formula, symmetry, theory, result
Li2PbMg3O6, C2/m, r²SCAN, average Bader volume per Li atom 3.1 Å3; average Bader volume per Pb atom 13.1 Å3; average Bader volume per Mg atom 4.5 Å3; average Bader volume per O atom 14.4 Å3
monoclinic VOF, "C2, monoclinic", r²SCAN+U, electron density-of-states effective mass 6.0 m₀; Nc at 300 K 3.7e+20 cm⁻³; energy distance to the next-lowest conduction band with the same spin orientation 0.00 eV; ΔE from CBM to opposite-spin CBM 1.43 eV; effective mass of holes 13 m₀; density-of-states mass md* for holes 6.9 m₀